First-principles data

Compound  Symmetry  System  Theory  Result
Zn5In intermetallic  R32  -  PET-OMAD-S (machine-learned potential)  formation energy per atom 0.07 eV/atom
wurtzite AlP  P63mc  +1% uniaxial strain along [11-20]  LDA  cell volume per atom 20.1 Å3/atom